{"formula": "the reaction Ru(Me-amd)2(CO)2* → Ru(Me-amd)2(CO)* + CO* on Ru(10-15) precovered with 10.6 B per nm²", "case": "1.69 nm² cell, Me-amd: N,N'-dimethylacetamidinate", "xc": "r²SCAN+rVV10//rev-vdW-DF2", "remark": "the same calculation in rev-vdW-DF2 missed its lab check on clean surfaces' barriers; the barrier may be far too high, as the path may not begin at the reactant's lowest pose; the saddle has no imaginary mode on a rigid slab; the surface itself rearranges; the search may have missed a lower arrangement of the layer; it binds differently on the clean surface", "transition-state destabilisation relative to the clean surface, both energies referenced to the gas (positive = less stable) [eV]": 2.49}
{"formula": "hydroxylated monoclinic-phase HfO2(-111) at 2.3 terminal plus 2.3 bridging OH per nm²", "case": "reaction O-H* + SiH2(NHtBu)2 → O-SiH2(NHtBu)* + tBuNH2 (first ligand exchange), 1.31 nm² cell", "xc": "rev-vdW-DF2//r²SCAN+rVV10", "remark": "not checked against measurements", "reaction energy from separated reactants to separated products [eV]": -0.33, "reaction energy at the best site found, after byproduct desorption and relative to the separated reactants [eV]": -1.44, "E(adsorbed products before desorption) − E(separated reactants) [eV]": -0.89, "desorption energy of the gaseous byproduct [eV]": 0.56}
{"formula": "S adsorbed on clean ZrN(100), coverage 19.1 nm⁻²", "case": "reaction 1/2 S2(g) → S(surface), 0.84 nm² cell", "xc": "r²SCAN+rVV10", "remark": "not checked against measurements; a rebuilt layer, which a real surface needn't reach; the slab may be too thin", "ΔEr averaged over coverage from 0 to this value [eV]": -1.50, "average reaction energy from 14.3 per nm² to this coverage [eV]": -0.58}
{"formula": "bare Nb(110)", "case": "ordered monolayer of the carboxylic acid C5H10O2 (R-COOH → RCOO* + ½ H2, R = butyl)", "xc": "BEEF-vdW on rev-vdW-DF2 geometries", "remark": "this kind of calculation missed its lab check; at one density or more, a carboxylate has bent over, and binds through its carbon too", "packing density with the lowest energy per molecule among 3.72, 4.34 and 5.21 [molecules/nm²]": 3.72}